Computed values

DFT (r2SCAN) gives the point defect $\mathrm{As_{i}}$ in AlGa$_{3}$P$_{4}$ [#215] (chemically ordered alloy) a shortest As–Ga separation, defect charge -1 of 2.29 Å.